C<sub>2</sub>Mg<sub>4</sub>SbSn [P-6m2, no. 187] by BEEF-vdW => formation energy 0.31 eV per atom
Cd<sub>4</sub>S<sub>6</sub>SeZn<sub>3</sub> [R3m, no. 160] by PBEsol => formation energy -0.67 eV per atom
GeNi<sub>6</sub>Si<sub>2</sub> [P-6, no. 174] by PBEsol => formation energy -0.54 eV per atom
Sc2In2Se5S [Cm] by HSE06+D3(BJ) => formation energy -1.31 eV per atom
MgPbSn<sub>4</sub>S<sub>6</sub> (magnesium lead tin sulfide) [P2/m, no. 10] by r2SCAN => formation energy -0.63 eV per atom
PtInF<sub>6</sub> (platinum indium fluoride) [C2/m, no. 12] by r2SCAN (remark: doubtful: it includes the strain energy of another functional's geometry) => formation energy -1.93 eV per atom
Cd2MgBeS2Se2 [Pm] by PBEsol => formation energy -0.81 eV per atom
KGaO<sub>2</sub> (potassium gallium oxide) [Pna2<sub>1</sub>, no. 33] by MACE-MPA-0+D3(BJ) (machine-learned potential) => formation energy -2.06 eV per atom
Zr<sub>3</sub>TaC (zirconium tantalum carbide) [Pm-3m, no. 221] by SevenNet-l3i5 (machine-learned potential) => formation energy -0.13 eV per atom
La<sub>4</sub>SnSe<sub>3</sub> (lanthanum tin selenide) [I4/mmm, no. 139] by optB88-vdW (remark: doubtful: it includes the strain energy of another functional's geometry) => formation energy -1.77 eV per atom
ordered In<sub>0.25</sub>Ga<sub>0.75</sub>P<sub>0.25</sub>Sb<sub>0.75</sub> [Pmm2, no. 25] by r2SCAN => formation energy -0.23 eV per atom
Pd4Mg3In5 [P-43m] by PBEsol => formation energy -0.43 eV per atom
TiAuB (titanium gold boride) [Cmcm, no. 63] by LDA => formation energy -0.75 eV per atom
In<sub>8</sub>Bi<sub>3</sub>P<sub>5</sub> (indium bismuth phosphide) [I-4m2, no. 119] by PET-OMat-S (machine-learned potential) => formation energy -0.06 eV per atom
TaW<sub>3</sub>N<sub>4</sub> (tantalum tungsten nitride) [Amm2, no. 38] by mBEEF (remark: doubtful: it includes the strain energy of another functional's geometry) => formation energy -0.27 eV per atom
Ba2AgAuAs2 [P-6m2] by r2SCAN+SOC (remark: doubtful: it includes the strain energy of another functional's geometry) => formation energy -1.02 eV per atom
Zr<sub>3</sub>Ti<sub>3</sub>CoSe<sub>2</sub> (zirconium titanium cobalt selenide) [P-62m, no. 189] by r2SCAN => formation energy -0.81 eV per atom
TaZnGa<sub>2</sub> intermetallic [P4/mmm, no. 123] by MS1 => formation energy -0.12 eV per atom
AgAl<sub>3</sub> intermetallic [P2/c, no. 13] by HSE06 (remark: doubtful: it includes the strain energy of another functional's geometry) => formation energy 0.02 eV per atom
Ru3As2P10 [P1] by PBEsol => formation energy -0.46 eV per atom
NaAuS<sub>3</sub> (sodium gold sulfide) [C2/c, no. 15] by r2SCAN => formation energy -0.44 eV per atom
SnCdS<sub>2</sub> (tin cadmium sulfide) [P4/mmm, no. 123] by mBEEF (remark: doubtful: it includes the strain energy of another functional's geometry) => formation energy -0.42 eV per atom
TaTiGe2Si2 [Amm2] by mBEEF => formation energy -0.23 eV per atom
ordered Hf<sub>0.25</sub>Zr<sub>0.75</sub>S<sub>0.25</sub>Te<sub>1.75</sub> [P3m1, no. 156] by HSE06 (remark: doubtful: it includes the strain energy of another functional's geometry) => formation energy -1.13 eV per atom